Calculated properties

Si(001)-(2×1)-H surface with SB steps (rebonded), reaction BCl3(g) + H* → BCl2* + HCl(g) (exchange with a surface group; the two bonds swap partners) at a surface Si atom that is rebonded to a step, 4.73 nm² slab cell / RPBE//r2SCAN+rVV10 (remark: not checked against measurements) / adsorption energy prior to reaction, negative for binding 0.26 eV / overall reaction energy, from separated reactants to separated products 0.93 eV / pre-desorption reaction energy, from separated reactants to adsorbed products 1.19 eV / energy cost of desorbing the gaseous product from the surface -0.26 eV
α-cristobalite SiO₂(101) at a single-silanol coverage of 4.9 groups/nm², etch step (*O)3SiCl + H2O(g) → (*O)3Si(OH) + HCl(g) (H2O replacing Cl), periodic slab with a lateral area of 1.63 nm² / r2SCAN+rVV10 (remark: not checked against measurements) / pre-reaction adsorption energy (negative = favorable) -0.75 eV / energy of the separated products relative to the separated reactants -0.21 eV / energy change on forming the adsorbed products from the separated reactants -0.65 eV / energy required to desorb the volatile reaction product 0.44 eV